When an isolated Ne⁰–Os⁰ atom pair (lowest electronic state found, spin-unrestricted) is calculated with scalar-relativistic r2SCAN, the expectation value of the total spin-squared operator S² at r = 0.25 Å is 0.00, the expectation value of the total spin-squared operator S² at r = 0.3 Å is 2.01, the expectation value of the total spin-squared operator S² at r = 0.35 Å is 2.01, the expectation value of the total spin-squared operator S² at r = 0.4 Å is 2.01, the expectation value of the total spin-squared operator S² at r = 0.45 Å is 2.02 and the expectation value of the total spin-squared operator S² at r = 0.5 Å is 2.02.

We ran LAK on r2SCAN geometries on a Zn atom (bonded to 4 O; 3.78 Å from the defect) at interstitial H (charge -1; as H on metal; nearest metals Zn at 1.7 Å, Zn at 1.7 Å, In at 2.6 Å, Ga at 3.3 Å and Zn at 3.3 Å) in a-InGaZnO4 (remark: such values missed their lab check; a learned potential made the glass; usually not the lowest form at this charge) and found that its ⁶⁷Zn NQCC (C_Q) is -28.3 MHz.

We ran HSE06 on r2SCAN geometries on an extra Al atom in hydrogenated amorphous silicon nitride (SiN:H) with 20% H (charge +1, Fermi level at mid-gap, mean over cells' lowest sites) (remark: not checked against measurements; the glass is a bond-switching model; the guest binds to a flaw of the glass in some cells) and found that its solution energy relative to a free aluminum atom is -4.18 eV.

We ran rev-vdW-DF2 on AlMe2(OiPr) adsorbed on bare Mo(110) (coverage 0.89 per nm², intact) (remark: at best metastable, as a reacted form is lower in r2SCAN+rVV10) and found that its shortest Al-Mo bond length between adsorbate and surface is 2.67 angstrom.

We ran DD-PBE0 on HSE06 geometries on interstitial Ti in beta-Si3N4 in P63/m (charge 0, spin 1, about Ci symmetry, nucleus: Ti with 6 N at 2.44 to 2.46 Å and 6 Si at 2.71 to 2.81 Å, part of the defect and with the most spin) (remark: not checked against measurements; this charge is never the stable one) and found that its quadrupole coupling constant eQV_zz/h for titanium-47 is 24.9 MHz.

When the reactant adduct in the vapor-phase protolysis step WO2Cl2 + N2H4 → WO2(NH2NH)Cl + HCl (singlet) is calculated with ωB97X-D3(BJ), the H-Cl bond distance (bond that forms during the reaction) is 2.83 angstrom and the Mayer bond order of the H–Cl bond formed in the reaction is 0.00.

When the gas-phase dissociative electron attachment e⁻ + SiCpH → SiH⁻ + Cp is calculated with CCSD(T)//ωB97X-D3(BJ) (remark: not checked against measurements), the thermochemical threshold E_th(0 K) is 1.83 eV.

When the reaction Co* + CO(g) → Co(CO)* at a top Co atom (originally bonded to 5 Cl) on (10-14) CoCl2 surface (1.49 nm² cell) is calculated with r2SCAN+rVV10 (remark: not checked against measurements; another spin state is close in energy), the ligand-uptake reaction energy is -0.63 eV.

When a Zn atom (neighbours O at 1.95, 1.98 and 2.01 Å; H at 1.78 and 1.86 Å; nearest metal Zn at 2.94 Å; 1.78 Å from the defect) at an O vacancy holding two H (charge +1; as two H on metals; the missing O was bonded to 1 In and 3 Zn; nearest metals Zn at 1.9 Å, Zn at 2.1 Å, Zn at 2.2 Å, In at 2.4 Å and Zn at 3.0 Å) in amorphous In-Zn-O with In:Zn = 1:3 is calculated with r²SCAN (remark: a learned potential made the glass; the structure isn't a minimum in HSE06; this form is never the stable one in HSE06), the s-orbital spin population in the atom's PAW sphere is -0.007 electrons, the p-orbital spin population in the atom's PAW sphere is -0.007 electrons and the d spin density integrated over the atom's PAW sphere is 0.063 electrons.

When one H2O molecule in FSG dielectric (SiOF) with [F] = 7 at.% (Si36F8O68) (at one cell's bottleneck, in a ring of 8 Si and 8 O atoms, centred 2.32 Å from the nearest atom of the undisturbed glass, closest contact H to O 1.85 Å) is calculated with r2SCAN on r2SCAN+rVV10 geometries (remark: not checked against measurements; the glass is a bond-switching model), the percolation barrier for permeation through the glass, measured from the free gas is 0.04 eV and the bottleneck energy of the easiest diffusion path through the glass, relative to the most stable site is 0.38 eV.

When an I atom (in HfI3; bonded to Hf) of reacted HfI4 (split into HfI3 (on Hf and O) and I (on Hf)) on hydroxylated (-111) surface of monoclinic HfO2 with 2.3 terminal and 2.3 bridging OH groups per nm² (coverage 0.76 per nm²) is calculated with PBEsol ΔSCF on r2SCAN+rVV10 geometries (remark: its lab check passed, but had no case like this; other products may be lower), the E_B(I 3d5/2) (adsorbate-free surface E_vac = 0, calibrated to one experimental line) is 624.30 eV.

We ran rev-vdW-DF2 on Zn(C2H5)2F on the (0001) surface of ruthenium (remark: some starts fell apart, so it may be short-lived) and found that its q_Bader(ads) is -0.45 e, its adsorption-induced work function change at a coverage of one adsorbate per 1.02 nm² is -1.03 eV and its wavenumber of the stiffest harmonic adsorbate mode is 2980 cm-1.

We ran r2SCAN-D4//ωB97X-D3(BJ) on gaseous SiCl3(OSiH3) (name: trichloro(siloxy)silane) (remark: not checked against measurements) and found that its vertical ionisation energy (VIE) is 10.71 eV, its adiabatic IE is 10.34 eV, its adiabatic electron affinity is 0.66 eV and its E(neutral) − E(anion) at the anion's equilibrium geometry is 2.86 eV.

We ran r²SCAN on an O atom (bonded to 2 In and 1 Ga; to 2 In, 1 Ga and 1 Zn without the defect; 3.53 Å from the defect) at interstitial H (charge -1; as H on metal; nearest metals In at 1.8 Å, In at 2.2 Å, Ga at 2.9 Å, In at 3.0 Å and Zn at 3.7 Å) in amorphous In-Ga-Zn oxide (In:Ga:Zn = 3:1:1) (remark: such values missed their lab check; a learned potential made the glass; usually not the lowest form at this charge; includes a lasting rearrangement of the glass) and found that its nuclear quadrupole coupling constant C_Q of ¹⁷O is 4.31 MHz and its EFG asymmetry parameter η is 0.15.

We ran CCSD(T)//ωB97X-D3(BJ) on the gas-phase dissociative ionization e⁻ + pyrrole → C4H4N⁺ (SMILES C1=C[N]C=C1) + H + 2 e⁻ (remark: a ground state's spin is unsure) and found that its thermochemical threshold E_th(0 K) is 13.09 eV.

We ran r²SCAN on Ti substituting for Si at the coincidence interface of Si-terminated CoSi2(111) with Ta-terminated WC-type TaN(0001) (one solute atom per 0.86 nm², matched at 7:12 surface cells, rotated by 10.9°, TaN strained by -2.2% and -2.2%) (remark: not checked against measurements; an idealized interface, with no sites tried inside the TaN; the conductor would break within itself first) and found that its E_seg^FS, substitutional solute from bulk CoSi2 to the CoSi2 fracture surface (negative = bound) is -0.28 eV.